Calculated properties

Compound; Symmetry; System; Theory; Volume [Å3/atom]
orthorhombic AgCoO₄; No. 38; -; rev-vdW-DF2; 10.3
SrCd2S3; Cmmm; -; DFT (PBEsol); 25.2
monoclinic Fe₂MnNi₃; No. 12; -0.5% biaxial strain in the (100) plane; MEAM (force field); 11.5
GaAlP2; P-4m2; -; GFN1-xTB (tight binding); 21.9